Simulation summary

formula	system	functional	remark	result
amorphous InGaZnO4 of low density (4.75 g/cm³)	O atom (bonded to 1 Ga and 2 Zn; 3.62 Å from the defect) at interstitial H (charge -1; as H on metal; nearest metals Zn at 1.6 Å, In at 2.5 Å, Zn at 2.7 Å, Zn at 3.0 Å and In at 3.1 Å)	HSE06 on r2SCAN geometries	such values missed their lab check; a learned potential made the glass; usually not the lowest form at this charge; includes a lasting rearrangement of the glass	¹⁷O C_Q 4.04 MHz
amorphous In-Ga oxide (In:Ga = 2:1)	O atom (bonded to 3 Ga; to 1 In and 2 Ga without the defect; 3.14 Å from the defect) at interstitial H (charge -1; as a hydroxyl; nearest metals Ga at 2.4 Å, In at 2.7 Å, In at 2.8 Å, In at 2.8 Å and In at 3.2 Å)	LAK on r2SCAN geometries	such values missed their lab check; a learned potential made the glass; it may ionize in a larger cell; metals trap two of the electrons, and in HSE06 such forms are almost never as stable as charge +1	¹⁷O C_Q 4.95 MHz
a-InGaO (In:Ga = 1:2)	O atom (bonded to 1 In and 3 Ga; to 3 Ga without the defect; 2.43 Å from the defect) at an O vacancy holding one H (charge -1; as H on metal; the missing O was bonded to 4 Ga; nearest metals Ga at 1.7 Å, Ga at 2.0 Å, Ga at 2.2 Å, Ga at 2.2 Å and Ga at 3.3 Å)	r²SCAN	such values missed their lab check; a learned potential made the glass; it may ionize in a larger cell; metals trap two of the electrons, and in HSE06 such forms are almost never as stable as charge +1	¹⁷O C_Q 4.33 MHz; quadrupole asymmetry parameter η 0.80
amorphous In-Ga-Zn oxide (In:Ga:Zn = 3:1:2)	O atom (bonded to 2 In and 1 Zn at 1.94 to 2.20 Å), defect-free, quenched sample 3	r²SCAN	such values missed their lab check; a learned potential made the glass	¹⁷O C_Q 3.38 MHz; quadrupole asymmetry parameter η 0.04
amorphous InGaZnO_x (In/Ga/Zn molar ratio 4/1/1)	O atom (bonded to 4 In; 3.56 Å from the defect) at an O vacancy (charge +2; the missing O was bonded to 3 In and 1 Zn; nearest metals In at 2.3 Å, In at 2.4 Å, In at 2.4 Å, Zn at 2.7 Å and Ga at 3.6 Å)	HSE06 on r2SCAN geometries	such values missed their lab check; a learned potential made the glass; includes a lasting rearrangement of the glass	¹⁷O C_Q -0.87 MHz
amorphous Ga-Zn oxide (Ga:Zn = 1:1)	O atom (bonded to 2 Ga and 2 Zn; 3.96 Å from the defect) at interstitial H (charge -1; as a hydroxyl; nearest metals Ga at 2.5 Å, Ga at 2.5 Å, Zn at 2.5 Å, Zn at 2.6 Å and Zn at 2.8 Å)	LAK on r2SCAN geometries	such values missed their lab check; a learned potential made the glass; metals trap two of the electrons, and in HSE06 such forms are almost never as stable as charge +1	¹⁷O C_Q 2.11 MHz
amorphous InGaZnO_x (In/Ga/Zn molar ratio 2/1/1)	O atom (bonded to 1 In, 1 Ga and 2 Zn at 1.92 to 2.26 Å), pristine, quenched model 3	r²SCAN	such values missed their lab check; a learned potential made the glass	¹⁷O C_Q 3.04 MHz; quadrupole asymmetry parameter η 0.41
amorphous InGaZnO_x (In/Ga/Zn molar ratio 3/2/1)	O atom (neighbours Zn at 2.06 Å (which has 5 O), In at 2.15 Å (5 O), In at 2.16 Å (6 O), In at 2.24 Å (6 O); 2.68 Å from the defect) at interstitial H (charge -1; as H on metal; nearest metals In at 1.9 Å, In at 1.9 Å, Zn at 2.7 Å, In at 3.2 Å and In at 3.3 Å)	HSE06 on r2SCAN geometries	such values missed their lab check; a learned potential made the glass; usually not the lowest form at this charge	¹⁷O C_Q 2.11 MHz; quadrupole asymmetry parameter η 0.69
amorphous In-Ga-Zn oxide (In:Ga:Zn = 4:2:3)	O atom (bonded to 2 In and 2 Zn; 3.89 Å from the defect) at interstitial H (charge -1; as H on metal; nearest metals In at 1.9 Å, In at 2.1 Å, In at 3.0 Å, Zn at 3.3 Å and Ga at 3.6 Å)	LAK on r2SCAN geometries	such values missed their lab check; a learned potential made the glass; usually not the lowest form at this charge; the sign means little, as η is near 1	¹⁷O C_Q -1.89 MHz
a-GaZnO (Ga:Zn = 1:2)	O atom (bonded to 3 Ga; 2.58 Å from the defect) at an O vacancy (charge 0; the missing O was bonded to 1 Ga and 2 Zn; nearest metals Ga at 1.5 Å, Zn at 1.6 Å, Zn at 2.0 Å, Ga at 3.1 Å and Zn at 3.6 Å)	HSE06 on r2SCAN geometries	such values missed their lab check; a learned potential made the glass	¹⁷O C_Q 4.66 MHz
amorphous InGaZnO_x (In/Ga/Zn molar ratio 2/1/2)	O atom (bonded to 3 In and 1 Zn; 3.91 Å from the defect) at interstitial H (charge +1; as a hydroxyl; nearest metals In at 2.5 Å, Ga at 2.7 Å, In at 2.7 Å, In at 2.9 Å and Ga at 2.9 Å)	HSE06 on r2SCAN geometries	such values missed their lab check; a learned potential made the glass	¹⁷O C_Q 3.73 MHz
amorphous InGaZnO_x (In/Ga/Zn molar ratio 1/1/4)	O atom (bonded to 4 Zn at 1.98 to 2.14 Å), pristine, quenched model 3	HSE06 on r2SCAN geometries	such values missed their lab check; a learned potential made the glass	¹⁷O C_Q -3.65 MHz
amorphous form of In2O3	O atom (bonded to 4 In at 2.14 to 2.23 Å), pristine, quenched model 4	r²SCAN	such values missed their lab check; a learned potential made the glass	¹⁷O C_Q -1.65 MHz; quadrupole asymmetry parameter η 0.55
a-InZnO (In:Zn = 5:1)	O atom (bonded to 3 In; 3.05 Å from the defect) at an O vacancy holding two H (charge +2; as one H on metal and a hydroxyl; the missing O was bonded to 3 In; nearest metals In at 2.1 Å, In at 2.1 Å, In at 2.3 Å, In at 3.4 Å and In at 3.6 Å)	LAK on r2SCAN geometries	such values missed their lab check; a learned potential made the glass; includes a lasting rearrangement of the glass	¹⁷O C_Q 4.72 MHz
amorphous InGaZnO_x (In/Ga/Zn molar ratio 5/1/3)	O atom (bonded to 3 In and 1 Zn at 1.93 to 2.26 Å), pristine, quenched model 4	LAK on r2SCAN geometries	such values missed their lab check; a learned potential made the glass	¹⁷O C_Q 2.36 MHz
amorphous In-Ga-Zn oxide (In:Ga:Zn = 1:3:2)	O atom (bonded to 3 In and 1 Zn; 2.60 Å from the defect) at interstitial H (charge +1; as a hydroxyl; nearest metals Ga at 2.3 Å, Zn at 2.7 Å, In at 2.7 Å, Ga at 2.9 Å and In at 2.9 Å)	r²SCAN	such values missed their lab check; a learned potential made the glass; the sign means little, as η is near 1	¹⁷O C_Q -1.90 MHz; quadrupole asymmetry parameter η 0.94